Computed values

r²SCAN+U predicts that Ni$_{2}$Ag$_{3}$O$_{4}$ (space group P6$_{3}$/mmc, No. 194) has a relative change in magnetic moment per unit volumetric strain, (dM/M)/(dV/V) of 0.90 and a hydrostatic bulk modulus of 149 GPa.

r²SCAN gives Mg$_{5}$La (space group Cmmm, No. 65) a ρλ product along the least favorable axis of 22.7 ×10⁻¹⁶ Ω m².